Computed values

At the r2SCAN+D3(BJ) level, a neutral Cd vacancy defect (VCd) (site 5 of 7) in Cd7ZnSe5Te3 (P3m1, No. 156) (48-atom simulation cell, with respect to the elemental phases) (remark: doubtful: it includes the strain energy of another functional's geometry) shows a formation energy E_f of 3.35 eV. At the hybrid DFT (HSE06) level, a neutral Zr vacancy defect (VZr) in a sheet of zirconium chloride (ZrCl) (36-atom supercell, Zr-rich conditions) (remark: doubtful: it includes the strain energy of another functional's geometry) shows a formation energy E_f of 2.66 eV. According to PET-OMat-S (machine-learned potential), a neutral Ni vacancy defect (VNi) in Mo-Co-Ni compound Mo2CoNi (P4/mmm, No. 123) (32-atom simulation cell, with respect to the elemental phases) has a formation energy E_f of 2.36 eV. At the r2SCAN+rVV10 level, a neutral Mo vacancy defect (VMo) in Mo-Ni compound MoNi3 (Pm-3n, No. 223) (32-atom supercell, Ni-rich conditions) (remark: doubtful) shows a formation energy E_f of 2.98 eV. According to DFT (PBEsol), a neutral Mo-on-Nb antisite defect (MoNb) in Nb-Mo-Pt-Al compound Nb3Mo3PtAl (R3, No. 146) (32-atom simulation cell, with respect to the elemental phases) has a formation energy E_f of 0.19 eV. At the PET-OMat-S (machine-learned potential) level, a neutral Sn vacancy defect (VSn) (next to 3 Ge and 1 Sn) in Sn3GeSi8 (P3m1, No. 156) (48-atom simulation cell, with respect to the elemental phases) shows a formation energy E_f of 1.15 eV. At the DFT (r2SCAN) level, a neutral interstitial H atom (H_i) in La-Au-Al compound La2Au6Al (P-3m1, No. 164) (27-atom simulation cell, with respect to the elemental phases) shows a formation energy E_f of 1.32 eV. According to DFT (r2SCAN), a neutral Al-on-Ga antisite defect (AlGa) (site 2 of 7) in Ga7AlAsSb7 (R3m, No. 160) (48-atom simulation cell, with respect to the elemental phases) has a formation energy E_f of -0.04 eV. According to hybrid DFT (HSE06), a neutral Ga vacancy in YbGa2Al2 (I4/mmm) (25-atom cell, from the pure elements) (remark: doubtful: it includes the strain energy of another functional's geometry) has a formation energy E_f of 0.62 eV. At the SevenNet-l3i5 (machine-learned potential) level, a neutral Sc-on-Ga antisite in Sc2CuGa2 (P4/mbm) (30-atom cell, from the pure elements) shows a formation energy E_f of 1.57 eV. According to MACE-MPA-0+D3(BJ) (machine-learned potential), a neutral Se-on-Pt antisite (next to 6 Se) in SnPt2SSe5 (P3m1) (36-atom cell, from the pure elements) has a formation energy E_f of 1.67 eV. At the DFT (r2SCAN) level, a neutral interstitial H atom (H_i) in zirconium antimonide (ZrSb) (Cmcm, No. 63) (36-atom supercell, Sb-rich conditions) shows a formation energy E_f of -1.04 eV.